Relaxed structures from a DFT study of a Si vacancy near the interface of SiO2 on 4H-SiC(11-20)

They can include metastable forms and reference structures, such as a clean host or a free molecule. Learned potentials proposed many of the starting structures, and made any amorphous part.

A periodic cell (C80H4O57Si105), relaxed in HSE06:
246
Lattice="10.6618 0 0 0 10.0772 0 0.455 0.5969 26.1351" pbc="T T T"
C 8.093 2.109 0.534
Si 2.793 0.15 0.645
C 2.814 2.071 0.59
C 6.401 9.514 0.61
Si 8.103 0.205 0.728
Si 4.563 5.179 0.735
C 4.54 7.067 0.68
Si 6.331 7.615 0.675
Si 1.01 2.625 0.762
Si 6.319 2.719 0.773
C 0.924 4.523 0.786
C 6.327 4.588 0.829
Si 9.914 5.347 0.799
C 10.044 7.217 0.763
C 1.077 9.511 0.781
Si 1.167 7.665 0.92
Si 9.008 2.718 2.14
Si 5.437 0.137 2.163
Si 0.114 0.162 2.238
Si 3.685 2.655 2.189
C 3.674 4.538 2.248
C 7.261 7.097 2.227
Si 9.035 7.761 2.247
C 3.666 9.604 2.208
C 9.003 9.648 2.236
C 0.106 2.045 2.256
C 5.449 2.024 2.254
C 9.016 4.609 2.273
Si 1.901 5.147 2.296
Si 7.24 5.213 2.317
Si 3.71 7.7 2.266
C 1.977 7.016 2.39
C 2.779 2.042 3.74
C 8.12 2.072 3.715
C 6.345 9.6 3.721
Si 2.788 0.151 3.755
Si 8.114 0.18 3.759
Si 0.999 2.663 3.791
Si 6.337 2.665 3.777
C 1.004 4.544 3.819
C 6.337 4.555 3.814
Si 4.567 5.182 3.786
Si 9.9 5.197 3.808
C 4.604 7.082 3.781
C 9.906 7.098 3.787
Si 1.024 7.703 3.833
Si 6.369 7.716 3.765
C 1.016 9.593 3.769
Si 0.12 0.147 5.308
Si 5.45 0.147 5.278
C 0.114 2.037 5.319
C 5.448 2.038 5.302
Si 3.67 2.662 5.292
Si 9.003 2.672 5.284
C 3.674 4.551 5.316
C 9.005 4.559 5.324
Si 1.901 5.182 5.338
Si 7.231 5.187 5.333
C 1.912 7.077 5.35
C 7.244 7.083 5.3
Si 3.687 7.703 5.309
Si 9.012 7.713 5.314
C 3.676 9.592 5.293
C 9.002 9.604 5.291
C 2.78 2.037 6.833
C 8.111 2.041 6.819
Si 6.333 2.66 6.837
C 4.573 7.075 6.836
C 9.903 7.079 6.844
Si 6.346 7.703 6.826
C 1.008 9.59 6.842
C 6.338 9.591 6.817
Si 2.784 10.22 6.836
Si 8.113 10.224 6.825
Si 1.004 2.66 6.857
C 1.009 4.549 6.864
C 6.338 4.549 6.858
Si 4.565 5.18 6.851
Si 9.898 5.185 6.85
Si 1.016 7.702 6.866
C 7.237 7.073 8.348
C 5.442 2.033 8.362
C 10.775 2.036 8.396
Si 3.666 2.653 8.379
Si 9 2.659 8.364
C 3.674 4.543 8.383
C 9.006 4.548 8.373
Si 1.902 5.177 8.394
Si 7.23 5.18 8.385
C 1.905 7.073 8.391
Si 3.677 7.697 8.366
Si 9.012 7.699 8.374
C 3.67 9.586 8.372
C 9.003 9.586 8.354
Si 5.445 10.219 8.361
Si 10.779 10.219 8.379
C 2.771 2.026 9.917
C 8.106 2.028 9.889
Si 6.326 2.65 9.9
Si 1.001 2.654 9.945
C 1.017 4.542 9.926
C 6.334 4.539 9.925
Si 4.561 5.17 9.918
Si 9.908 5.176 9.894
C 4.567 7.066 9.885
C 9.913 7.066 9.904
Si 1.018 7.697 9.923
Si 6.344 7.695 9.868
C 1.004 9.587 9.914
C 6.33 9.584 9.896
Si 2.779 10.212 9.918
Si 8.109 10.21 9.881
C 5.428 2.037 11.412
Si 8.992 2.644 11.426
C 9.01 4.535 11.404
Si 7.257 5.166 11.433
C 7.26 7.057 11.363
Si 3.681 7.687 11.415
Si 9.031 7.69 11.441
C 9.005 9.574 11.396
Si 5.429 10.218 11.443
C 10.769 2.043 11.507
Si 3.649 2.629 11.47
C 3.677 4.519 11.46
Si 1.892 5.176 11.469
C 1.903 7.07 11.462
C 3.664 9.576 11.46
Si 10.779 10.223 11.452
Si 6.371 7.708 12.841
C 8.048 1.977 12.913
Si 9.837 5.2 12.934
C 4.659 6.992 12.865
Si 8.065 10.18 12.893
C 2.76 2.032 13.024
Si 6.275 2.541 13.014
C 0.989 4.583 13.018
Si 4.581 5.123 12.98
C 9.876 7.086 13.032
Si 1.014 7.71 13.011
C 1.006 9.591 12.983
C 6.304 9.562 12.969
Si 2.788 10.209 13.029
Si 1.013 2.684 13.077
C 6.431 4.519 13.052
O 7.311 7.154 14.071
C 7.196 4.739 14.293
Si 8.871 2.608 14.401
C 8.706 4.534 14.378
Si 3.847 7.591 14.377
C 8.965 9.565 14.364
Si 10.676 10.18 14.447
C 5.414 1.966 14.46
Si 1.863 5.306 14.542
C 2.029 7.172 14.522
C 3.75 9.428 14.522
C 10.657 2.016 14.577
Si 3.737 2.619 14.565
C 3.666 4.548 14.568
Si 8.817 7.716 14.57
Si 5.447 10.256 14.57
H 8.512 10.076 15.216
O 6.538 4.923 15.403
O 4.687 6.874 15.646
O 0.717 4.994 15.668
H 2.973 2.181 15.757
Si 9.767 5.216 15.834
Si 4.856 5.253 15.797
O 9.48 6.802 15.803
O 0.537 9.432 15.806
O 3.076 9.394 15.823
O 8.397 2.225 15.942
Si 1.765 8.386 15.943
O 6.112 9.567 15.942
O 10.937 2.354 15.979
Si 7.159 8.406 16.356
Si 9.619 2.71 16.919
O 9.452 4.326 17.153
O 4.694 4.779 17.315
O 1.646 7.646 17.368
O 6.841 7.684 17.776
O 9.639 2.022 18.347
Si 4.67 4.362 18.877
Si 1.772 7.87 18.958
O 4.07 2.888 19.094
O 8.628 9.062 19.136
O 3.357 8.125 19.224
Si 7.182 8.328 19.22
O 6.187 4.376 19.404
O 0.673 8.985 19.401
O 5.914 9.293 19.465
O 3.668 10.516 19.602
O 3.771 5.356 19.761
O 1.454 6.542 19.829
Si 9.367 2.174 19.932
Si 4.381 9.143 19.951
Si 3.358 1.89 20.134
Si 9.918 9.32 20.107
O 1.773 2.146 20.165
O 7.822 2.507 20.213
O 7.28 7.241 20.37
O 9.829 0.779 20.569
O 10.229 3.325 20.658
Si 6.939 3.76 20.697
Si 2.538 5.745 20.733
Si 1.038 3.072 21.262
O 1.812 4.472 21.376
O 7.796 4.937 21.368
O 9.78 8.477 21.463
O 4.487 8.732 21.508
O 3.804 1.947 21.683
Si 7.238 6.396 21.731
O 5.903 3.329 21.83
O 3.099 6.593 21.987
O 5.709 6.444 22.253
Si 4.419 7.408 22.428
Si 5.036 2.269 22.657
O 1.034 2.38 22.736
O 8.213 6.997 22.86
Si 9.032 8.385 22.883
O 5.903 0.961 22.984
O 7.983 9.576 23.163
Si 7.181 0.672 23.937
O 8.08 2.021 23.955
O 4.509 2.899 24.033
O 4.38 7.885 23.957
O 10.187 8.319 24.006
Si 0.862 3.151 24.15
O 10.033 3.764 24.055
O 2.22 4.039 24.357
O 7.591 4.551 24.461
Si 8.646 3.297 24.771
Si 3.631 3.664 25.133
Si 3.943 8.346 25.421
O 6.472 10.47 25.392
O 4.316 5.083 25.549
Si 7.765 5.785 25.527
O 7.435 7.402 25.489
Si 10.312 8.991 25.453
O 3.862 9.981 25.512
O 0.768 2.451 25.614
O 0.97 9.963 25.577
O 9.146 10.108 25.551
H 6.005 2.885 25.739
O 9.373 5.642 25.698
O 2.457 7.74 25.735
H 1.904 5.522 26.053

A periodic cell (C80H4O57Si105), relaxed in HSE06:
246
Lattice="10.6618 0 0 0 10.0772 0 0.455 0.5969 26.1351" pbc="T T T"
C 8.1 2.115 0.546
Si 2.798 0.143 0.628
C 2.819 2.071 0.594
C 6.408 9.518 0.625
Si 8.109 0.21 0.739
Si 4.566 5.183 0.741
C 4.538 7.07 0.663
Si 6.332 7.618 0.679
Si 1.016 2.632 0.772
Si 6.325 2.725 0.787
C 0.928 4.53 0.798
C 6.331 4.595 0.843
Si 9.916 5.353 0.812
C 10.041 7.223 0.767
C 1.075 9.514 0.771
Si 1.166 7.669 0.917
Si 5.44 0.148 2.175
Si 0.119 0.172 2.242
Si 3.688 2.665 2.196
Si 9.012 2.731 2.155
C 7.258 7.11 2.242
C 3.666 9.615 2.206
C 9.006 9.66 2.25
C 5.452 2.036 2.271
C 0.111 2.056 2.268
C 3.675 4.55 2.257
C 9.019 4.623 2.29
Si 1.903 5.16 2.307
Si 7.241 5.226 2.332
Si 3.71 7.711 2.261
Si 9.035 7.774 2.257
C 1.975 7.031 2.396
C 2.782 2.062 3.75
C 8.121 2.093 3.732
C 6.345 9.62 3.741
Si 2.79 0.17 3.76
Si 8.115 0.2 3.776
Si 1.001 2.683 3.804
Si 6.338 2.686 3.795
C 1.006 4.565 3.834
C 6.337 4.576 3.831
Si 4.566 5.203 3.798
Si 9.9 5.218 3.825
C 4.6 7.103 3.791
C 9.903 7.119 3.804
Si 1.024 7.723 3.844
Si 6.367 7.736 3.786
C 1.016 9.613 3.781
Si 0.119 0.175 5.323
Si 5.449 0.174 5.3
C 0.113 2.066 5.334
C 5.447 2.067 5.324
Si 3.67 2.69 5.303
Si 9.002 2.701 5.302
C 3.674 4.581 5.331
C 9.005 4.588 5.343
C 7.239 7.113 5.334
Si 3.686 7.731 5.326
Si 9.01 7.742 5.336
C 3.674 9.62 5.306
C 8.999 9.633 5.315
Si 1.901 5.21 5.355
Si 7.229 5.216 5.353
C 1.908 7.106 5.369
C 2.776 2.073 6.842
C 8.107 2.078 6.842
C 6.333 9.627 6.849
Si 2.781 0.179 6.85
Si 8.109 0.185 6.852
Si 0.999 2.697 6.873
Si 6.33 2.699 6.863
C 1.007 4.586 6.884
C 6.338 4.589 6.878
Si 4.564 5.216 6.869
Si 9.895 5.221 6.872
C 4.568 7.112 6.864
C 9.897 7.117 6.873
Si 1.012 7.738 6.889
Si 6.342 7.739 6.87
C 1.003 9.627 6.865
C 5.435 2.079 8.395
C 10.765 2.08 8.412
Si 3.659 2.7 8.386
Si 8.99 2.705 8.388
C 3.672 4.59 8.402
C 9.005 4.594 8.395
Si 1.899 5.22 8.418
Si 7.228 5.221 8.411
C 1.9 7.117 8.422
C 7.23 7.118 8.416
Si 3.675 7.74 8.399
Si 9.005 7.745 8.406
C 3.663 9.628 8.394
C 8.992 9.632 8.391
Si 5.438 10.263 8.393
Si 10.769 10.264 8.402
C 2.756 2.078 9.912
C 8.09 2.082 9.918
Si 6.316 2.709 9.939
C 6.34 4.6 9.94
Si 4.568 5.222 9.94
Si 9.897 5.224 9.925
C 4.566 7.117 9.933
C 9.898 7.12 9.943
C 0.987 9.638 9.946
C 6.319 9.635 9.94
Si 2.764 10.261 9.932
Si 8.095 10.267 9.922
Si 0.984 2.708 9.96
C 1.013 4.595 9.954
Si 1.009 7.746 9.954
Si 6.337 7.753 9.952
Si 3.64 2.707 11.44
C 9.002 4.601 11.43
C 5.4 2.077 11.456
C 10.736 2.102 11.518
Si 8.959 2.712 11.458
C 3.692 4.592 11.477
Si 1.907 5.222 11.498
Si 7.228 5.239 11.485
C 1.897 7.118 11.495
C 7.248 7.15 11.522
Si 3.679 7.733 11.463
Si 9.019 7.761 11.473
C 3.643 9.62 11.477
C 8.977 9.641 11.455
Si 5.402 10.282 11.469
Si 10.75 10.282 11.482
C 2.702 2.064 12.923
C 8.018 2.041 12.964
Si 6.267 2.71 13.019
C 6.435 4.561 13.019
Si 4.627 5.183 13.018
Si 9.873 5.226 12.967
C 4.646 7.073 12.962
C 9.868 7.12 13.039
Si 1.024 7.766 13.039
Si 6.327 7.815 13.004
C 0.962 9.638 13.02
C 6.247 9.701 13.045
Si 2.73 10.271 13.002
Si 8.039 10.253 12.971
Si 0.97 2.743 13.075
C 1.03 4.643 13.056
C 7.341 5.001 14.179
Si 3.523 2.669 14.441
Si 8.899 2.712 14.41
C 8.831 4.561 14.362
Si 3.84 7.765 14.428
Si 8.899 7.718 14.522
C 3.696 9.625 14.522
C 8.933 9.564 14.455
Si 10.648 10.225 14.513
C 10.666 2.034 14.587
C 5.348 2.268 14.635
C 3.692 4.545 14.572
Si 1.927 5.37 14.605
C 2.06 7.259 14.55
O 7.115 7.65 14.637
Si 5.401 0.367 14.653
H 8.44 9.967 15.348
O 6.598 4.926 15.425
H 2.802 2.172 15.635
Si 5.239 4.045 15.636
O 0.754 5.151 15.729
Si 9.783 5.295 15.813
O 9.382 6.894 15.846
O 4.785 7.381 15.757
O 2.997 9.556 15.809
O 8.371 2.289 15.933
O 0.483 9.452 15.87
O 6.113 9.683 15.948
O 10.916 2.456 15.972
Si 1.75 8.457 15.961
Si 6.217 8.066 16.057
Si 9.584 2.809 16.902
O 9.448 4.422 17.148
O 4.81 4.138 17.194
O 1.683 7.647 17.339
O 6.983 7.607 17.391
O 9.601 2.095 18.316
Si 4.703 4.124 18.801
Si 1.774 7.78 18.937
Si 7.229 8.142 18.931
O 8.663 8.895 19
O 3.359 7.992 19.22
O 5.903 9.036 19.183
O 4.103 2.718 19.254
O 6.192 4.279 19.387
O 0.687 8.897 19.378
O 3.754 5.243 19.479
O 3.735 10.377 19.61
O 1.452 6.423 19.757
Si 9.358 2.138 19.904
Si 4.442 8.988 19.872
Si 9.902 9.234 20.016
O 7.275 7.05 20.11
Si 3.361 1.7 20.229
O 1.769 1.926 20.23
O 7.82 2.429 20.259
O 9.786 0.696 20.434
Si 2.608 5.62 20.57
O 10.263 3.238 20.66
Si 6.92 3.684 20.7
Si 1.075 2.97 21.248
O 1.934 4.329 21.243
O 7.8 4.86 21.346
O 9.785 8.467 21.418
O 4.626 8.641 21.434
Si 7.262 6.354 21.577
O 3.783 1.758 21.781
O 5.839 3.269 21.802
O 3.193 6.482 21.814
O 5.761 6.389 22.176
Si 4.46 7.327 22.359
Si 5.027 2.208 22.686
O 8.199 7.011 22.71
O 1.047 2.368 22.759
Si 9.036 8.379 22.836
O 5.935 0.935 23.015
O 8.011 9.577 23.161
O 4.324 7.816 23.893
Si 7.218 0.663 23.957
O 8.103 2.022 23.969
O 4.514 2.885 24.046
O 10.162 8.294 23.995
O 10.044 3.775 24.063
Si 0.87 3.158 24.158
O 2.229 4.046 24.359
O 7.599 4.554 24.471
Si 8.658 3.305 24.781
Si 3.637 3.662 25.138
Si 3.937 8.32 25.376
Si 10.301 8.981 25.441
O 6.485 10.471 25.406
Si 7.768 5.785 25.541
O 7.444 7.404 25.49
O 3.858 9.959 25.489
O 0.774 2.46 25.624
O 4.327 5.08 25.554
O 0.959 9.958 25.569
O 9.14 10.105 25.556
O 9.376 5.641 25.712
O 2.45 7.732 25.73
H 6.011 2.888 25.754
H 1.906 5.529 26.064

A periodic cell (C80H4O57Si105, charge -1, net moment 1 μB), relaxed in HSE06:
246
Lattice="10.6618 0 0 0 10.0772 0 0.455 0.5969 26.1351" pbc="T T T"
C 8.093 2.108 0.533
Si 2.793 0.149 0.648
C 2.815 2.07 0.589
C 6.401 9.514 0.61
Si 8.103 0.205 0.73
Si 4.563 5.179 0.738
C 4.54 7.067 0.681
Si 6.331 7.614 0.677
Si 1.01 2.624 0.763
Si 6.319 2.719 0.774
C 0.924 4.522 0.785
C 6.327 4.588 0.828
Si 9.914 5.346 0.801
C 10.044 7.217 0.761
C 1.077 9.51 0.78
Si 1.167 7.665 0.922
Si 9.008 2.717 2.143
Si 5.438 0.135 2.165
Si 0.114 0.161 2.24
Si 3.685 2.654 2.192
C 3.674 4.537 2.247
C 7.262 7.096 2.225
Si 9.036 7.76 2.248
C 3.666 9.603 2.208
C 9.003 9.647 2.235
C 0.107 2.043 2.255
C 5.449 2.023 2.253
C 9.016 4.608 2.273
Si 1.901 5.145 2.298
Si 7.24 5.212 2.319
Si 3.71 7.699 2.269
C 1.978 7.015 2.389
C 2.779 2.041 3.738
C 8.12 2.071 3.713
C 6.346 9.598 3.719
Si 2.789 0.149 3.758
Si 8.115 0.178 3.762
Si 0.999 2.662 3.794
Si 6.337 2.664 3.78
C 1.005 4.542 3.818
C 6.337 4.553 3.812
Si 4.567 5.18 3.79
Si 9.9 5.195 3.811
C 4.604 7.08 3.78
C 9.906 7.096 3.785
Si 1.025 7.701 3.836
Si 6.37 7.715 3.768
C 1.016 9.591 3.767
Si 0.12 0.145 5.311
Si 5.451 0.145 5.281
C 0.114 2.035 5.316
C 5.448 2.036 5.298
Si 3.671 2.659 5.295
Si 9.003 2.67 5.288
C 3.675 4.549 5.314
C 9.006 4.557 5.322
Si 1.902 5.179 5.342
Si 7.231 5.185 5.336
C 1.913 7.074 5.348
C 7.245 7.08 5.298
Si 3.688 7.701 5.314
Si 9.013 7.711 5.317
C 3.676 9.59 5.29
C 9.002 9.602 5.289
C 2.78 2.034 6.829
C 8.111 2.038 6.816
Si 6.333 2.658 6.84
C 4.574 7.072 6.834
C 9.905 7.077 6.841
Si 6.348 7.7 6.831
C 1.009 9.588 6.84
C 6.339 9.587 6.814
Si 2.785 10.218 6.84
Si 8.114 10.222 6.83
Si 1.004 2.658 6.862
C 1.009 4.546 6.862
C 6.339 4.547 6.854
Si 4.566 5.176 6.855
Si 9.898 5.182 6.856
Si 1.017 7.699 6.87
C 7.239 7.068 8.346
C 5.442 2.03 8.355
C 10.775 2.033 8.392
Si 3.667 2.65 8.383
Si 9 2.657 8.37
C 3.674 4.54 8.379
C 9.007 4.545 8.371
Si 1.902 5.174 8.4
Si 7.231 5.174 8.391
C 1.907 7.069 8.388
Si 3.679 7.694 8.371
Si 9.013 7.696 8.378
C 3.671 9.583 8.369
C 9.004 9.584 8.351
Si 5.446 10.215 8.366
Si 10.779 10.216 8.384
C 2.77 2.023 9.912
C 8.106 2.026 9.886
Si 6.324 2.645 9.906
C 1.017 4.539 9.925
C 6.336 4.535 9.917
Si 4.565 5.164 9.922
Si 9.904 5.173 9.906
C 4.569 7.061 9.882
C 9.914 7.064 9.899
Si 1.019 7.692 9.928
Si 6.348 7.69 9.875
C 1.005 9.583 9.911
C 6.332 9.577 9.889
Si 2.779 10.21 9.923
Si 8.109 10.209 9.886
Si 1.001 2.652 9.95
C 5.427 2.017 11.399
Si 8.988 2.645 11.437
C 9.007 4.536 11.408
C 7.263 7.056 11.364
Si 3.685 7.681 11.421
Si 9.029 7.69 11.441
C 9.005 9.573 11.393
Si 5.429 10.217 11.441
C 10.769 2.041 11.501
Si 3.658 2.625 11.471
C 3.683 4.516 11.453
Si 1.9 5.168 11.475
Si 7.239 5.159 11.454
C 1.906 7.063 11.457
C 3.664 9.57 11.455
Si 10.777 10.222 11.455
Si 6.373 7.709 12.848
C 8.052 1.974 12.912
C 4.66 6.993 12.864
Si 8.063 10.184 12.898
C 2.762 2.03 13.017
Si 6.277 2.572 13.012
C 6.42 4.481 13.03
C 0.999 4.579 13.017
Si 4.612 5.115 12.974
Si 9.841 5.195 12.952
C 9.88 7.087 13.016
Si 1.014 7.705 13.007
C 1.009 9.586 12.979
C 6.303 9.561 12.957
Si 2.79 10.209 13.029
Si 1.014 2.679 13.081
O 7.309 7.199 14.09
C 7.217 4.64 14.305
C 5.409 1.951 14.444
Si 8.876 2.628 14.401
C 8.761 4.508 14.38
Si 3.849 7.584 14.377
C 8.971 9.556 14.362
Si 10.68 10.174 14.447
Si 1.887 5.297 14.542
C 2.028 7.168 14.512
C 3.747 9.423 14.517
C 10.664 1.992 14.571
Si 3.747 2.627 14.559
C 3.684 4.553 14.562
Si 8.834 7.705 14.554
Si 5.444 10.251 14.558
H 8.522 10.068 15.216
O 6.513 4.933 15.447
H 2.971 2.189 15.744
O 0.754 4.993 15.684
O 4.663 6.882 15.654
Si 9.794 5.209 15.806
Si 4.907 5.255 15.787
O 9.505 6.803 15.788
O 0.534 9.418 15.807
O 3.071 9.393 15.818
O 8.404 2.213 15.945
Si 1.766 8.376 15.931
O 6.107 9.55 15.928
O 0.283 2.352 15.972
Si 7.161 8.4 16.355
Si 9.626 2.722 16.899
O 9.477 4.336 17.148
O 4.643 4.813 17.323
O 1.65 7.648 17.369
O 6.799 7.693 17.787
O 9.656 2.036 18.339
Si 4.653 4.371 18.861
Si 1.768 7.875 18.951
O 4.096 2.875 19.087
O 8.613 9.069 19.138
O 3.353 8.123 19.236
Si 7.159 8.347 19.212
O 6.167 4.405 19.408
O 0.666 8.991 19.397
O 5.9 9.328 19.474
O 3.625 10.514 19.638
O 3.741 5.321 19.79
O 1.443 6.557 19.84
Si 9.362 2.185 19.911
Si 4.37 9.15 19.957
Si 3.358 1.908 20.133
Si 9.908 9.329 20.095
O 1.778 2.196 20.163
O 7.816 2.525 20.188
O 7.251 7.277 20.383
O 9.817 0.789 20.56
O 10.211 3.328 20.669
Si 6.935 3.777 20.678
Si 2.517 5.752 20.746
Si 1.022 3.092 21.268
O 1.764 4.506 21.416
O 7.795 4.955 21.352
O 9.777 8.491 21.46
O 4.492 8.731 21.513
O 3.804 1.976 21.684
Si 7.229 6.408 21.726
O 5.924 3.333 21.833
O 3.092 6.599 21.997
O 5.705 6.438 22.266
Si 4.417 7.407 22.43
Si 5.042 2.284 22.653
O 1.03 2.379 22.735
O 8.209 7.003 22.856
Si 9.029 8.391 22.876
O 5.898 0.968 22.985
O 7.978 9.58 23.164
Si 7.176 0.676 23.935
O 8.079 2.023 23.956
O 4.518 2.911 24.033
O 4.381 7.887 23.96
O 10.183 8.323 24.003
Si 0.863 3.15 24.148
O 10.034 3.764 24.059
O 2.223 4.037 24.357
O 7.593 4.553 24.46
Si 8.646 3.298 24.773
Si 3.633 3.665 25.134
Si 3.944 8.346 25.423
O 6.471 10.471 25.392
Si 7.765 5.786 25.528
O 7.434 7.402 25.489
Si 10.311 8.991 25.452
O 3.861 9.981 25.512
O 0.771 2.45 25.613
O 4.315 5.086 25.551
O 0.969 9.962 25.575
O 9.147 10.11 25.551
H 6.007 2.887 25.737
O 9.373 5.645 25.697
O 2.456 7.741 25.735
H 1.903 5.521 26.052

A periodic cell (C80H4O57Si105, charge -1, net moment 1 μB), relaxed in HSE06:
246
Lattice="10.6618 0 0 0 10.0772 0 0.455 0.5969 26.1351" pbc="T T T"
C 8.106 2.111 0.538
Si 2.803 0.15 0.643
C 2.833 2.072 0.591
C 6.415 9.517 0.613
Si 8.119 0.205 0.729
Si 4.575 5.183 0.741
C 4.555 7.072 0.669
C 10.057 7.215 0.747
Si 6.347 7.617 0.675
Si 1.028 2.628 0.777
Si 6.332 2.721 0.784
C 0.939 4.524 0.79
C 6.339 4.591 0.834
Si 9.927 5.346 0.802
C 1.083 9.507 0.761
Si 1.182 7.662 0.903
Si 9.025 2.719 2.15
Si 5.452 0.138 2.171
Si 0.13 0.16 2.236
Si 3.702 2.657 2.199
C 7.276 7.1 2.228
Si 9.053 7.762 2.244
C 3.678 9.607 2.207
C 9.018 9.649 2.235
C 0.125 2.045 2.265
C 5.465 2.026 2.264
C 3.69 4.541 2.253
C 9.033 4.61 2.275
Si 1.917 5.15 2.302
Si 7.255 5.215 2.324
Si 3.724 7.703 2.265
C 1.99 7.02 2.38
C 2.798 2.046 3.748
C 8.138 2.074 3.72
C 6.361 9.603 3.727
Si 2.805 0.153 3.764
Si 8.131 0.181 3.767
Si 1.018 2.665 3.804
Si 6.355 2.668 3.792
C 1.024 4.547 3.823
C 6.356 4.559 3.819
Si 4.585 5.185 3.798
Si 9.918 5.199 3.813
C 4.619 7.085 3.783
C 9.922 7.101 3.784
Si 1.042 7.705 3.834
Si 6.386 7.719 3.777
C 1.032 9.595 3.768
Si 0.137 0.151 5.317
Si 5.468 0.151 5.294
C 0.134 2.041 5.327
C 5.468 2.043 5.314
Si 3.691 2.666 5.309
Si 9.022 2.675 5.297
C 3.697 4.557 5.326
C 9.027 4.562 5.323
Si 1.923 5.184 5.348
Si 7.251 5.19 5.348
C 7.26 7.087 5.313
Si 3.707 7.706 5.324
Si 9.03 7.716 5.321
C 3.693 9.596 5.3
C 9.018 9.607 5.297
C 1.93 7.081 5.35
C 2.802 2.043 6.846
C 8.13 2.044 6.827
C 9.921 7.083 6.845
C 1.025 9.595 6.849
C 6.354 9.595 6.829
Si 8.13 10.229 6.841
Si 1.025 2.666 6.873
Si 6.353 2.668 6.861
C 1.035 4.554 6.869
C 6.366 4.557 6.866
Si 4.593 5.181 6.873
Si 9.92 5.186 6.856
C 4.592 7.08 6.851
Si 1.034 7.706 6.876
Si 6.366 7.706 6.855
Si 2.802 10.226 6.852
C 5.467 2.043 8.386
C 10.795 2.041 8.404
Si 3.693 2.663 8.404
Si 9.017 2.664 8.382
C 3.709 4.552 8.403
C 9.033 4.55 8.361
Si 1.938 5.18 8.408
Si 7.253 5.177 8.421
C 1.925 7.078 8.398
C 7.255 7.077 8.383
Si 3.698 7.702 8.391
Si 9.028 7.701 8.384
C 3.686 9.592 8.386
C 9.017 9.589 8.367
Si 5.462 10.23 8.383
Si 10.792 10.225 8.394
C 2.793 2.035 9.936
C 8.122 2.025 9.898
Si 6.35 2.681 9.946
C 1.058 4.55 9.928
Si 9.938 5.161 9.887
C 4.585 7.071 9.915
C 9.927 7.062 9.904
Si 1.032 7.7 9.932
Si 6.359 7.7 9.918
C 1.013 9.59 9.926
C 6.338 9.585 9.908
Si 2.789 10.222 9.936
Si 8.113 10.217 9.901
Si 1.023 2.662 9.962
C 6.393 4.564 9.953
Si 4.624 5.168 9.955
C 5.442 2.025 11.442
Si 9.008 2.64 11.438
C 9.073 4.501 11.357
C 7.26 7.079 11.45
Si 3.698 7.693 11.442
Si 9.025 7.694 11.425
C 9.005 9.576 11.419
C 10.793 2.042 11.514
Si 3.684 2.649 11.498
C 3.725 4.538 11.491
Si 1.947 5.173 11.479
C 1.92 7.074 11.47
C 3.659 9.582 11.479
Si 5.428 10.233 11.451
Si 10.774 10.233 11.464
Si 7.331 5.184 11.611
C 8.062 1.958 12.931
Si 9.889 5.151 12.895
C 4.663 7.003 12.945
Si 6.358 7.738 12.918
Si 8.051 10.175 12.934
C 1.054 4.588 13.005
Si 4.653 5.111 13.04
C 9.887 7.052 12.976
Si 1.006 7.727 12.991
C 0.975 9.604 13.003
C 6.287 9.569 12.966
Si 2.756 10.256 13.027
C 2.786 2.066 13.052
Si 6.274 2.54 13.087
Si 1.033 2.692 13.089
C 6.392 4.407 13.055
C 7.652 5.061 13.576
C 8.859 4.476 14.29
Si 3.714 7.674 14.331
Si 8.902 2.624 14.397
O 7.189 7.444 14.445
Si 8.918 7.662 14.437
C 8.936 9.497 14.422
C 5.428 1.882 14.543
Si 1.857 5.309 14.545
C 1.96 7.189 14.515
C 3.658 9.481 14.498
Si 10.643 10.183 14.49
C 10.68 1.998 14.581
Si 3.774 2.625 14.63
C 3.678 4.6 14.643
Si 5.42 10.16 14.592
H 8.416 9.862 15.316
O 0.703 5.08 15.682
H 2.963 2.205 15.797
Si 9.733 5.236 15.758
O 9.352 6.837 15.784
O 4.441 7.123 15.797
O 6.016 9.134 15.782
O 2.976 9.456 15.798
O 8.418 2.207 15.938
Si 1.705 8.395 15.948
O 0.464 9.42 15.861
O 0.295 2.397 15.97
Si 4.67 5.386 15.996
O 6.243 5.757 15.997
Si 6.258 7.495 16.013
Si 9.625 2.758 16.886
O 9.421 4.371 17.104
O 1.597 7.612 17.357
O 4.202 4.889 17.455
O 7.002 7.573 17.469
O 9.703 2.098 18.331
Si 1.697 7.848 18.945
Si 7.162 8.237 18.923
Si 4.486 4.385 18.954
O 8.591 9.005 19.009
O 3.959 2.889 19.163
O 3.279 8.107 19.195
O 5.826 9.133 19.151
O 6.054 4.392 19.319
O 0.612 8.983 19.36
O 3.678 10.509 19.603
Si 4.371 9.098 19.842
Si 9.316 2.189 19.885
O 1.384 6.546 19.864
O 3.708 5.336 19.981
Si 9.829 9.303 20.022
O 7.762 2.552 20.076
Si 3.3 1.848 20.186
O 1.716 2.118 20.24
O 7.194 7.211 20.165
O 9.691 0.756 20.492
Si 6.859 3.777 20.585
O 10.153 3.28 20.728
Si 2.425 5.775 20.842
Si 0.97 3.058 21.318
O 7.716 4.956 21.257
O 9.728 8.49 21.407
O 4.542 8.72 21.405
O 1.679 4.498 21.467
Si 7.166 6.432 21.57
O 3.759 1.899 21.733
O 5.859 3.298 21.739
O 5.648 6.445 22.145
O 2.995 6.688 22.053
Si 4.394 7.441 22.384
Si 5.026 2.275 22.642
O 8.119 7.038 22.723
O 1.011 2.343 22.781
Si 8.987 8.393 22.829
O 5.903 0.98 22.991
O 7.972 9.599 23.154
Si 7.181 0.689 23.94
O 4.415 7.937 23.915
O 8.086 2.034 23.957
O 4.54 2.945 24.017
O 10.13 8.3 23.975
O 10.046 3.774 24.078
Si 0.865 3.143 24.177
O 2.23 4.024 24.364
O 7.602 4.561 24.458
Si 8.652 3.306 24.78
Si 3.648 3.668 25.136
Si 3.967 8.354 25.398
Si 10.308 8.978 25.424
O 6.481 10.48 25.397
Si 7.773 5.786 25.533
O 7.45 7.404 25.483
O 3.876 9.988 25.505
O 9.155 10.109 25.545
O 0.775 2.447 25.639
O 4.323 5.092 25.554
O 0.972 9.951 25.552
H 6.018 2.891 25.747
O 9.382 5.642 25.702
O 2.481 7.743 25.715
H 1.92 5.521 26.056
